Computed values

Calculations on the reaction C-H* + RuO4 → C-(RuO4·H)* at a full inhibitor layer of butyltrihydroxysilane (bound by Si(nBu)(OH)3 → SiC4H11O3* + H*; 2.8 per nm²) on methylated amorphous SiO2 (a model of SiOCH), with 2.8 Si-CH3 and 1.4 OH per nm² (1.45 nm² cell) with r²SCAN+rVV10 (remark: an unconfirmed saddle; one patch of a glass that a learned potential made; the slab may have a lower form) yield an interatomic distance between the reacting hydrogen and oxygen atoms at the transition state of 1.11 Å, an interatomic distance between the reacting oxygen and carbon atoms at the transition state of 2.14 Å and an interatomic distance between the reacting carbon and hydrogen atoms at the transition state of 1.51 Å.